At the r2SCAN+D3(BJ) level, triclinic InAgP$_{2}$Se$_{5}$S (#1) shows a volume of 24.3 Å³ per atom. According to optB88-vdW, triclinic Ba$_{2}$Se$_{3}$S (#1) has a volume of 33.2 Å³ per atom.